{"formula": "S diffusion along the coincidence interface of Ir(111) with N-terminated wurtzite AlN(000-1)", "case": "matched at 4:3 surface cells, rotated by 30°, AlN strained by 1% and 1%", "xc": "DFT (r2SCAN)", "remark": "this method missed its lab check; an idealized interface", "S interstitial(cy) migration barrier along [1̄01] [eV]": 1.42, "S interstitial(cy) migration barrier along [12̄1] [eV]": 1.42}